First-principles data

We ran r²SCAN on Ca<sub>2</sub>Bi<sub>2</sub>O<sub>7</sub> (C2/c) and found that its E<sub>f</sub> is -1.86 eV per atom.
We ran r²SCAN on K2Zn2ZrS5 (C2/m) and found that its E<sub>f</sub> is -1.40 eV per atom.
We ran r2SCAN+rVV10 on MgInAsTe (Pmn21) and found that its E<sub>f</sub> is -0.65 eV per atom.
We ran r2SCAN+U+rVV10 on La<sub>3</sub>TiO<sub>6</sub> (Cmc2<sub>1</sub>) and found that its E<sub>f</sub> is -3.59 eV per atom.
We ran r²SCAN on Ag24Si7BO32 (R3) and found that its E<sub>f</sub> is -1.16 eV per atom.
We ran HSEsol on Zn<sub>16</sub>Ge<sub>15</sub>Sb<sub>32</sub>Te (P-4) and found that its E<sub>f</sub> is -0.02 eV per atom.
When Ti<sub>4</sub>Ge<sub>3</sub>N<sub>8</sub> (R-3m) is calculated with r²SCAN, the E<sub>f</sub> is -0.95 eV per atom.
When Ti<sub>2</sub>CuZnSi<sub>2</sub> (Pmn2<sub>1</sub>) is calculated with r²SCAN, the E<sub>f</sub> is -0.50 eV per atom.